First-principles data

Calculations on a Bi atom occupying a Ca lattice site in CaZnO₂ [Pnma] (1 in 8) with r²SCAN+rVV10 yield a substitution energy of 6.65 eV.